First-principles data

* tetragonal PbTiO₃, Ge on the Pb site: DFT (r2SCAN) net atomic charge of Ge from Bader analysis, defect charge state +2 2.35 e, net atomic charge of Ge from Bader analysis, defect charge state +1 1.86 e, net atomic charge of Ge from Bader analysis, defect charge state 0 1.37 e